First-principles data

Formula	Symmetry	Case	Theory	Remark	Result
alpha-Al2O3	R-3c	Y on Al's site next to a vacancy of O, net spin 1 μB at charge -1 and 0 μB at charge -2	HISS	the spin is unsure; a lower electronic state was found; such values missed their lab check	relaxation energy (charge -1, from the geometry of charge -2) 1.28 eV; Huang Rhys factor (charge -1, from the geometry of charge -2) 21; effective phonon energy (charge -1, along the -1/-2 configuration coordinate) 50 meV; relaxation energy (charge -2, from the geometry of charge -1) 1.25 eV; Huang Rhys factor (charge -2, from the geometry of charge -1) 20; effective phonon energy (charge -2, along the -1/-2 configuration coordinate) 51 meV
Si0.5Ge0.5(100)-(2×1), with one H on each dimer atom, then modified (added O: 1.6 per nm²)	-	recoil ejection of SiO2 from the surface, kick along the outward normal to the group SiO2 as a whole with ligands that it shared with its neighbours, which has 1 Si-Si, 1 Si-Ge and 2 O-Si bonds to the surface and whose Si lies 2.70 Å below the highest atom, 1.22 nm² cell at 0 K, one trajectory after a recoil of 13.35 eV, the departing fragment being the kicked atoms with any ligands that hung on them, less any that have broken away	r2SCAN molecular dynamics	-	force pulling the departing fragment back (at 8.24 fs) 6.61 eV/Å; force pulling the departing fragment back (at 17.07 fs) 6.48 eV/Å; force pulling the departing fragment back (at 28.91 fs) 4.40 eV/Å; force pulling the departing fragment back (at 42.41 fs) 2.84 eV/Å; force pulling the departing fragment back (at 58.91 fs) 0.73 eV/Å; force pulling the departing fragment back (at 78.41 fs) 2.00 eV/Å